DFT results

Crystal & Space group & System & Functional & Remark & Result \\
\hline
RbGdO$_2$ & No. 166 & at 600 K & r2SCAN & - & 100 × F$_{cubic}$/F$_{harmonic}$ at classical thermal displacements 25; % of heat-carrying phonon scattering from 4ph processes 22; percentage contribution of tunneling to thermal conductivity 7 \\
BaMnAsF & P4/nmm & - & r2SCAN & - & √⟨u_c²⟩ of Ba at 298 K 0.096 Å; root mean square atomic displacement (Ba, ⊥ c, 298 K) 0.093 Å; √⟨u_c²⟩ of Mn at 298 K 0.100 Å; root mean square atomic displacement (Mn, ⊥ c, 298 K) 0.090 Å; √⟨u_c²⟩ of As at 298 K 0.094 Å; root mean square atomic displacement (As, ⊥ c, 298 K) 0.089 Å \\
ZrTi$_2$O$_6$ & No. 8 & electrons & r2SCAN + spin-orbit coupling & - & Seebeck coefficient at 600 K and a carrier concentration of 1e+18 cm⁻³ -728 μV/K; Seebeck coefficient at 600 K and a carrier concentration of 1e+19 cm⁻³ -530 μV/K; Seebeck coefficient at 600 K and a carrier concentration of 1e+20 cm⁻³ -333 μV/K; Seebeck coefficient at 600 K and a carrier concentration of 1e+21 cm⁻³ -144 μV/K \\
PdSb2F12 & P-1 & electrons & HSE06 + spin-orbit coupling & The electrons are so heavy that they may hop rather than move in bands, which the calculation assumes & Seebeck coefficient at 900 K and a carrier concentration of 1e+18 cm⁻³ -792 μV/K; Seebeck coefficient at 900 K and a carrier concentration of 1e+19 cm⁻³ -593 μV/K; Seebeck coefficient at 900 K and a carrier concentration of 1e+20 cm⁻³ -394 μV/K; Seebeck coefficient at 900 K and a carrier concentration of 1e+21 cm⁻³ -189 μV/K \\
Hf$_5$Ga$_2$C$_3$ & No. 166 & - & r2SCAN & - & rms atomic displacement of hafnium per Cartesian direction at 298 K 0.052 Å; rms atomic displacement of gallium per Cartesian direction at 298 K 0.106 Å; rms atomic displacement of carbon per Cartesian direction at 298 K 0.061 Å \\
Mg2OsH6 & Fm-3m & electrons & HSE06 + spin-orbit coupling & - & Seebeck coefficient at 300 K and a carrier concentration of 1e+18 cm⁻³ -618 μV/K; Seebeck coefficient at 300 K and a carrier concentration of 1e+19 cm⁻³ -420 μV/K; Seebeck coefficient at 300 K and a carrier concentration of 1e+20 cm⁻³ -227 μV/K; Seebeck coefficient at 300 K and a carrier concentration of 1e+21 cm⁻³ -69 μV/K \\
ErS$_2$ & No. 14 & - & r2SCAN & - & band center of the strongest IR absorption 205 cm⁻¹; intensity of the strongest infrared line 297 km/mol; sum of IR intensities 1203 km/mol; maximum polar LO phonon wavenumber 314 cm⁻¹ \\
CaH$_2$P$_2$O$_7$ & No. 15 & - & r2SCAN & - & energy above the ground-state hull 0.0 meV per atom; cohesive energy 5.11 eV/atom; calculated density 2.50 g/cc \\
glaserite-type Na$_3$Fe(PO$_4$)$_2$ & - & - & r2SCAN+U & - & √⟨u_a²⟩ of Na at 298 K 0.165 Å; root-mean-square displacement of sodium atoms along b at 298 K 0.105 Å; √⟨u_c²⟩ of Na at 298 K 0.135 Å; √⟨u_a²⟩ of Fe at 298 K 0.070 Å; root-mean-square displacement of iron atoms along b at 298 K 0.075 Å; √⟨u_c²⟩ of Fe at 298 K 0.081 Å \\
GaTiSbO$_6$ & No. 102 & at 300 K & r2SCAN & - & cutoff frequency for 50% of the phonon heat transport 87 cm⁻¹; cutoff frequency for 90% of the phonon heat transport 213 cm⁻¹ \\
Ca$_2$ZnO$_3$ & No. 36 & at 300 K & r2SCAN & - & frequency below which phonons contribute 50% of κ$_L$ in 100 nm grains 93 cm⁻¹; frequency below which phonons contribute 90% of κ$_L$ in 100 nm grains 223 cm⁻¹ \\
CaCoF$_6$ & No. 148 & - & r2SCAN+U & - & energy above the ground-state hull 0.0 meV per atom; calculated density 3.37 g/cc \\